Computed values

[DFT (PBE)] PtSSe, two-dimensional crystal, bilayer, 180° twist, Se on top of Se (remark: doubtful): conduction band minimum below the vacuum level = 5.22 eV